Within rVV10, a 2D sheet of monoclinic TiSTe (#10) (layer count 2) is found to have a near-Fermi-level density of states (DOS, window half-width ≈ 0.2 eV) of 0.327 states/eV per atom.